Pt₄SiGe₃ (Pm) by PBE → mean nearest-neighbour (NN) distance of silicon for a coordination number of 8 2.672 angstrom, mean nearest-neighbour (NN) distance of germanium for a coordination number of 8 2.717 angstrom